Calculated properties

low-quartz SiO2 (0001) surface covered with geminal silanols at 9.7 OH groups per nm², etch step (*O)2SiF(OH) + HF(g) + HF(g) → (*O)2SiF2 + HF(g) + H2O(g) (HF replacing OH, with a second HF as the proton's relay), simulation box with 1.44 nm² in-plane area; r2SCAN+rVV10; Δμ per cell along the outward normal (final minus initial surface, any gaseous product removed): -0.01 e Å